Simulation summary

formula	space group	functional	Raman efficiency of the most intense line between 1800 and 2800 cm⁻¹ [10⁻⁹ per cm and steradian]
H6 Mg2 Ru1	C2/m, #12	r2SCAN	1260.9